First-principles data

compound  case  method  remark  energy of the reversed state relative to the start, with the dopants left in place [meV per formula unit]  spontaneous polarization (half the charge switched along c) [μC/cm²]
polar orthorhombic ZrO2 (space group Pca2_1) with 3.12% of the cations replaced by Si and 3.12% by Sn  zero pressure, single Zr30SiSnO64 SQS realization, uniform (no nucleation or domain walls) switching through the tetragonal phase  r²SCAN+rVV10  not checked against measurements  5.1  41.5